Relaxed structures from a DFT study of F at the Σ5 (210)[001] symmetric tilt grain boundary in bcc W

They can include metastable forms and reference structures, such as a clean host or a free molecule. Learned potentials proposed many of the starting structures, and made any amorphous part.

A bicrystal and its third vector (W146), relaxed in r2SCAN:
146
Lattice="12.676 0 0 0 7.0861 0 0 0 26.4644" pbc="T T T"
W 3.169 1.662 0
W 10.772 1.753 0.141
W 0.668 1.751 0.316
W 5.543 4.135 1.034
W 2.365 4.174 1.057
W 8.753 4.182 1.052
W 11.907 4.21 1.065
W 7.131 6.469 1.427
W 4.014 6.428 1.456
W 10.299 6.394 1.515
W 0.83 6.361 1.566
W 5.564 1.443 2.296
W 8.792 1.415 2.392
W 2.385 1.397 2.481
W 11.905 1.381 2.52
W 0.802 3.531 3.138
W 3.968 3.546 3.104
W 7.161 3.549 3.091
W 10.341 3.546 3.122
W 5.572 5.702 3.704
W 8.739 5.695 3.743
W 2.399 5.682 3.768
W 11.907 5.678 3.788
W 0.815 0.697 4.534
W 3.993 0.7 4.482
W 7.152 0.706 4.457
W 10.317 0.7 4.511
W 2.399 2.836 5.239
W 5.57 2.839 5.183
W 8.741 2.838 5.207
W 11.907 2.838 5.261
W 0.815 4.967 5.916
W 3.985 4.967 5.883
W 7.153 4.968 5.869
W 10.323 4.97 5.901
W 5.57 0.005 6.578
W 8.739 0.003 6.603
W 2.401 7.083 6.63
W 11.908 7.081 6.654
W 3.985 2.116 7.331
W 7.153 2.119 7.316
W 10.323 2.12 7.349
W 0.815 2.118 7.363
W 2.403 4.248 8.025
W 5.569 4.248 7.971
W 11.908 4.247 8.049
W 8.737 4.25 7.993
W 3.979 6.386 8.721
W 7.153 6.389 8.698
W 0.814 6.38 8.775
W 10.331 6.386 8.751
W 5.569 1.408 9.444
W 2.401 1.391 9.489
W 8.737 1.404 9.464
W 11.909 1.384 9.528
W 0.823 3.537 10.141
W 4.003 3.54 10.11
W 10.306 3.54 10.128
W 7.139 3.555 10.094
W 5.567 5.705 10.712
W 2.454 5.671 10.84
W 8.723 5.689 10.751
W 11.901 5.643 10.936
W 3.961 0.693 11.717
W 7.168 0.725 11.667
W 0.793 0.617 11.805
W 10.352 0.658 11.776
W 2.415 2.904 12.18
W 5.569 2.876 12.167
W 8.703 2.913 12.175
W 11.881 2.951 12.199
W 7.006 5.335 12.916
W 4.434 5.333 13.091
W 9.507 5.424 13.232
W 1.904 5.333 13.373
W 12.008 5.335 13.549
W 0.769 2.876 14.297
W 3.923 2.904 14.284
W 10.311 2.913 14.289
W 7.132 2.951 14.266
W 5.545 0.617 14.659
W 2.377 0.693 14.747
W 8.662 0.658 14.688
W 11.846 0.725 14.798
W 7.112 5.643 15.528
W 3.884 5.671 15.624
W 10.291 5.689 15.713
W 0.771 5.705 15.752
W 5.515 3.537 16.323
W 8.708 3.54 16.336
W 2.335 3.54 16.354
W 11.874 3.555 16.371
W 7.104 1.384 16.936
W 0.769 1.408 17.02
W 3.937 1.391 16.975
W 10.277 1.404 17.001
W 2.359 6.386 17.743
W 5.524 6.38 17.689
W 8.683 6.386 17.714
W 11.861 6.389 17.766
W 3.935 4.248 18.44
W 7.106 4.247 18.415
W 0.769 4.248 18.493
W 10.277 4.25 18.471
W 2.353 2.116 19.133
W 5.523 2.118 19.101
W 8.691 2.12 19.115
W 11.86 2.119 19.148
W 3.937 7.083 19.835
W 7.106 7.081 19.811
W 0.768 0.005 19.886
W 10.275 0.003 19.862
W 5.523 4.967 20.548
W 2.353 4.967 20.582
W 8.691 4.97 20.564
W 11.861 4.968 20.595
W 3.939 2.836 21.226
W 7.107 2.838 21.203
W 0.768 2.839 21.282
W 10.273 2.838 21.257
W 5.523 0.697 21.93
W 2.345 0.7 21.983
W 8.696 0.7 21.953
W 11.862 0.706 22.007
W 3.939 5.682 22.696
W 7.107 5.678 22.677
W 10.275 5.695 22.722
W 0.766 5.702 22.76
W 5.536 3.531 23.326
W 8.673 3.546 23.342
W 2.37 3.546 23.361
W 11.853 3.549 23.374
W 7.109 1.381 23.945
W 3.953 1.397 23.983
W 10.222 1.415 24.072
W 0.774 1.443 24.168
W 5.508 6.361 24.899
W 8.715 6.394 24.95
W 2.324 6.428 25.008
W 11.883 6.469 25.037
W 0.795 4.135 25.431
W 3.973 4.174 25.407
W 7.107 4.21 25.399
W 10.261 4.182 25.412
W 5.67 1.751 26.148
W 8.242 1.753 26.323
